Computed values

AuLaBa$_2$ (space group P4mm), gold-197 Mössbauer spectra by DFT-r2SCAN -> Au quadrupole splitting -0.81 mm/s, principal EFG component V$_{zz}$ at the Au site -7.63 ×10²¹ V/m², gold electric field gradient (EFG) asymmetry parameter 0.00
Co$_2$FeScC (space group P4/mmm) by r2SCAN + SOC -> m$_L$(Co) with spins along the c direction 0.022 μB, orbital moment μ$_L$ of Fe for spins parallel to the a axis 0.027 μB